r²SCAN run on Pu3BiH3 (space group Pm-3n) finished: magnetic moment at the Pu site = 4.55 μB, magnetic moment at the Bi site = -0.17 μB, magnetic moment at the H site = 0.04 μB
r2SCAN+U run on PtFe2Ba4O10 (space group Cmce) finished: magnetic moment at the Fe site = 3.37 μB, magnetic moment at the Pt site = -0.03 μB
r²SCAN run on RhCu3Tl2F12 (space group C2/m) finished: magnetic moment at the Rh site = 0.39 μB
r²SCAN run on RhCoVGe (space group I-4m2) finished: magnetic moment at the V site = 0.23 μB, magnetic moment at the Co site = 0.89 μB, magnetic moment at the Rh site = -0.03 μB
r2SCAN+rVV10 run on PaK2Br6 (space group P21/c) finished: magnetic moment at the Pa site = 0.96 μB
r²SCAN run on IrPdKO6 (space group P312) finished: magnetic moment at the Ir site = 0.67 μB
r2SCAN+U+rVV10 run on RbHg2MnBr8 (space group P-1) finished: magnetic moment at the Mn site = 3.96 μB
r²SCAN run on Ga2IrEu (space group Cmcm) finished: magnetic moment at the Eu site = 6.72 μB, magnetic moment at the Ir site = -0.08 μB
r²SCAN run on MnMg14Y (space group Amm2) finished: magnetic moment at the Mn site = 4.35 μB
r²SCAN run on Pd12CoMn3 (space group P4/mmm) finished: magnetic moment at the Co site = 2.35 μB
r2SCAN+rVV10 run on PtY6Sb2 (space group P-62m) finished: magnetic moment at the Pt site = 0.10 μB
r²SCAN run on RhNi2Hf (space group P4/mmm) finished: magnetic moment at the Hf site = -0.07 μB, magnetic moment at the Ni site = 0.37 μB, magnetic moment at the Rh site = 0.17 μB
r²SCAN run on Ru3Nb2Zr (space group Cmmm) finished: magnetic moment at the Zr site = -0.04 μB, magnetic moment at the Nb site = 0.05 μB
r2SCAN+rVV10 run on HfCe3K4S8 (space group R-3m) finished: magnetic moment at the Hf site = 0.04 μB
r2SCAN+U run on FeCoCa2O6 (space group P-1) finished: magnetic moment at the Co site = 2.68 μB, magnetic moment at the Fe site = 3.13 μB
r²SCAN run on BiNiSe (space group Pmn21) finished: magnetic moment at the Ni site = 0.36 μB, magnetic moment at the Se site = 0.05 μB